DFT results

HSE predicts that N substituting for S (next to 1 Hg and 3 Zn) in HgZnSSe (Cm) (1 in 9) has a computed widest band gap in the vicinity of the Fermi level of 0.581 eV and a computed gap between the highest occupied and lowest unoccupied levels of 0.000 eV.
CAM-B3LYP predicts that Sb substituting for P (2-fold site) in AlSiP3 (Pnma) (1 in 24) has a computed widest band gap in the vicinity of the Fermi level of 3.225 eV and a computed gap between the highest occupied and lowest unoccupied levels of 3.225 eV.